Within DFT (PBEsol), BAlAsSb in Pmm2 (+1.5% uniaxial strain along [010], other dimensions held) is found to have a nearest-neighbor distance averaged over all atoms of 2.294 Å, a minimum distance from As to its nearest neighbors of 2.206 Å and a d_max from As to its first coordination shell of 2.448 Å.
A sheet of Zr2VWSe8 (+2.4% biaxial strain in its plane) was studied in DFT (PBEsol) (remark: not the ground state), where its nearest-neighbor distance averaged over all atoms equals 2.567 Å, its vertical distance between the top and bottom atoms equals 3.245 Å, its minimum distance from V to its nearest neighbors equals 2.537 Å and its d_max from V to its first coordination shell equals 2.547 Å.
Co2 Ni1 Si6 in P-3m1 (ε_biax = -3.6% in the (0001) plane, all other strains zero) was studied in DFT (PBEsol), where its nearest-neighbor distance averaged over all atoms equals 2.236 Å, its minimum distance from Ni to its nearest neighbors equals 2.254 Å and its d_max from Ni to its first coordination shell equals 2.317 Å.
Within rev-vdW-DF2, a 2D sheet of Ge1 Sb2 Se4 (biaxial strain ε_∥ = -1.5%) is found to have a nearest-neighbor distance averaged over all atoms of 2.771 Å, a vertical distance between the top and bottom atoms of 10.70 Å, a minimum distance from Sb to its nearest neighbors of 2.783 Å and a d_max from Sb to its first coordination shell of 2.989 Å.
Within DFT (PBE), a 2D sheet of Hf1 S2 Se2 Sn1 (biaxial strain ε_∥ = +1.5%) is found to have a nearest-neighbor distance averaged over all atoms of 2.591 Å, a vertical distance between the top and bottom atoms of 3.042 Å, a minimum distance from S to its nearest neighbors of 2.496 Å and a d_max from S to its first coordination shell of 2.920 Å.
Within r2SCAN meta-GGA, Ag3In2Sn in P4/mmm (+2.25% uniaxial strain along [100], other dimensions held) is found to have a nearest-neighbor distance averaged over all atoms of 3.067 Å, a minimum distance from Ag to its nearest neighbors of 3.056 Å and a d_max from Ag to its first coordination shell of 3.185 Å.
Hf1 N3 Ti1 V1 in I4mm (ε_biax = +2.4% in the (001) plane, all other strains zero) was studied in DFT (PBEsol), where its nearest-neighbor distance averaged over all atoms equals 2.063 Å, its minimum distance from Ti to its nearest neighbors equals 1.995 Å and its d_max from Ti to its first coordination shell equals 2.294 Å.
ordered Ba1.5Sr0.5ZrNbO6 in I4mm (uniaxially strained by +1% along [001], zero transverse strain) was studied in DFT (PBEsol), where its nearest-neighbor distance averaged over all atoms equals 2.216 Å, its minimum distance from Ba to its nearest neighbors equals 2.899 Å and its d_max from Ba to its first coordination shell equals 2.989 Å.
ThGa2 in I41/amd (+1.6% biaxial strain in the (001) plane, other dimensions held) was studied in r2SCAN meta-GGA, where its nearest-neighbor distance averaged over all atoms equals 2.716 Å, its minimum distance from Th to its nearest neighbors equals 3.256 Å and its d_max from Th to its first coordination shell equals 3.301 Å.
A 2D sheet of ordered Mg0.5Cd0.5Cl2 was studied in DFT (PBEsol), where its nearest-neighbor distance averaged over all atoms equals 2.529 Å, its vertical distance between the top and bottom atoms equals 2.853 Å, its cell length a equals 3.707 Å, its b equals 6.455 Å and its average distance from the Cl site to its 3 nearest neighbors equals 2.567 Å.
Al1 Co8 Ta3 in R3m (same cell size and shape as Ta3Ru8Al) was studied in DFT (PBEsol), where its nearest-neighbor distance averaged over all atoms equals 2.593 Å and its average distance from the Co site to its 6 nearest neighbors equals 2.515 Å.
Cs2 F6 In1 Rb1 in Fm-3m (uniaxially strained by -4.5% along [111], zero transverse strain) was studied in DFT (PBEsol), where its nearest-neighbor distance averaged over all atoms equals 2.344 Å, its minimum distance from Rb to its nearest neighbors equals 2.578 Å and its d_max from Rb to its first coordination shell equals 2.578 Å.
ordered FeCo2In0.5Al0.5 in R-3m (ε_biax = +3.6% in the (0001) plane, all other strains zero) was studied in DFT (PBEsol), where its nearest-neighbor distance averaged over all atoms equals 2.424 Å, its minimum distance from Co to its nearest neighbors equals 2.386 Å and its d_max from Co to its first coordination shell equals 3.056 Å.
A 2D sheet of ordered Hf0.5Zr0.5S2 (biaxial strain ε_∥ = +0.75%) was studied in DFT (PBEsol), where its nearest-neighbor distance averaged over all atoms equals 2.542 Å, its vertical distance between the top and bottom atoms equals 2.867 Å, its minimum distance from Zr to its nearest neighbors equals 2.553 Å and its d_max from Zr to its first coordination shell equals 2.557 Å.
A sheet of VOBr (+1.5% biaxial strain in its plane) was studied in r2SCAN meta-GGA, where its nearest-neighbor distance averaged over all atoms equals 2.168 Å, its vertical distance between the top and bottom atoms equals 5.425 Å, its minimum distance from V to its nearest neighbors equals 1.987 Å and its d_max from V to its first coordination shell equals 2.120 Å.
SnO2 in P42/nmc was studied in DFT (PBE) (remark: doubtful), where its nearest-neighbor distance averaged over all atoms equals 2.050 Å.
Al1 Ga1 In2 O1 S5 in Cm (uniaxially strained by -3.6% along [010], zero transverse strain) was studied in r2SCAN meta-GGA, where its nearest-neighbor distance averaged over all atoms equals 2.250 Å, its minimum distance from S to its nearest neighbors equals 2.230 Å and its d_max from S to its first coordination shell equals 2.800 Å.
Ag5 Bi4 In3 in Pmm2 (same cell size and shape as Ag5In3Sb4) was studied in DFT (PBEsol), where its nearest-neighbor distance averaged over all atoms equals 2.948 Å and its average distance from the Bi site to its first coordination shell equals 3.104 Å.
Within DFT (PBE), S4 Ti1 Tl2 Zn1 in C2/m (+3% [100]/[010] shear strain) is found to have a nearest-neighbor distance averaged over all atoms of 2.578 Å, a minimum distance from Zn to its nearest neighbors of 2.431 Å and a d_max from Zn to its first coordination shell of 2.467 Å.
Within DFT (PBEsol), Mg2 O5 Sn3 in I-4m2 (same cell size and shape as Mg2Zn3O5) is found to have a nearest-neighbor distance averaged over all atoms of 1.921 Å and an average distance from the Sn site to its 4 nearest neighbors of 2.111 Å.
Within DFT (PBEsol), Br2 Ca1 H12 O6 in P321 (uniaxially strained by +1% along [0001], zero transverse strain) is found to have a nearest-neighbor distance averaged over all atoms of 1.183 Å, a minimum distance from Ca to its nearest neighbors of 2.420 Å and a d_max from Ca to its first coordination shell of 2.574 Å.
Within DFT (PBEsol), a sheet of GaTe (on the lattice of GaSe) is found to have a nearest-neighbor distance averaged over all atoms of 2.507 Å, a vertical distance between the top and bottom atoms of 5.262 Å and an average distance from the Te site to its 3 nearest neighbors of 2.591 Å.
TaZn2 in Fd-3m (on the lattice of HfZn2) was studied in DFT (PBE), where its nearest-neighbor distance averaged over all atoms equals 2.748 Å and its average distance from the Ta site to its 16 nearest neighbors equals 3.081 Å.
Al8 Hf1 Mn4 in I4/mmm (+1.5% [110]/[001] shear strain) was studied in DFT (PBE), where its nearest-neighbor distance averaged over all atoms equals 2.544 Å, its minimum distance from Al to its nearest neighbors equals 2.494 Å and its d_max from Al to its first coordination shell equals 3.174 Å.
Within r2SCAN meta-GGA, ordered Na0.5Li0.5Te in P63/mmc (same cell size and shape as NaLiSe2) is found to have a nearest-neighbor distance averaged over all atoms of 2.830 Å and an average distance from the Te site to its first coordination shell of 2.769 Å.
wurtzite GaN in P63mc (+3.6% [0001]/[11-20] shear strain) was studied in DFT (PBE), where its nearest-neighbor distance averaged over all atoms equals 1.961 Å, its minimum distance from N to its nearest neighbors equals 1.961 Å and its d_max from N to its first coordination shell equals 1.976 Å.
chalcopyrite CdGeAs2 (ε_biax = +1.5% in the (001) plane, all other strains zero) was studied in r2SCAN meta-GGA, where its nearest-neighbor distance averaged over all atoms equals 2.522 Å, its minimum distance from As to its nearest neighbors equals 2.469 Å and its d_max from As to its first coordination shell equals 2.681 Å.
Mo1 Ru1 in P4/mmm (same cell size and shape as TaRu) was studied in DFT (PBE), where its nearest-neighbor distance averaged over all atoms equals 2.757 Å and its average distance from the Mo site to its 14 nearest neighbors equals 2.938 Å.
Within DFT (PBE), AgAl2S4 in I4/mmm (on the lattice of AgIn2S4) is found to have a nearest-neighbor distance averaged over all atoms of 2.281 Å and an average distance from the Al site to its first coordination shell of 2.133 Å.
Within DFT (PBE), Ge1 Mo1 O6 Sr1 in P312 (ε_biax = -2.25% in the (11-20) plane, all other strains zero) is found to have a nearest-neighbor distance averaged over all atoms of 1.972 Å, a minimum distance from Mo to its nearest neighbors of 1.912 Å and a d_max from Mo to its first coordination shell of 1.930 Å.
Within DFT (PBEsol), rocksalt CaSe (uniaxially strained by +2.4% along [111], zero transverse strain) is found to have a nearest-neighbor distance averaged over all atoms of 2.961 Å, a minimum distance from Ca to its nearest neighbors of 2.961 Å and a d_max from Ca to its first coordination shell of 2.961 Å.
Within DFT (PBE), NaBr in Pm-3m (on the lattice of NaCl) is found to have a nearest-neighbor distance averaged over all atoms of 3.035 Å and an average distance from the Br site to its 8 nearest neighbors of 3.035 Å.